DFT results

DFT-r2SCAN gives tin-119 Mössbauer spectra of SnAlPd2Sr (P4/nmm) an isomer shift against CaSnO3 or SnO2 (Sn) of 1.84 mm/s, a quadrupole splitting (Sn) of -0.16 mm/s, a field gradient Vzz (Sn) of 1.87 ×10²¹ V/m² and a field gradient's asymmetry (Sn) of 0.00.